First-principles data

Q: What does HSE06 hybrid DFT give for Sr4IrRu (P4/mmm) (remark: doubtful: the cell and its end members may not have kept one structure)?
A: The enthalpy of mixing ΔH_mix from the Fm-3m end members Sr2Ir and Sr2Ru is -5.958 meV per atom.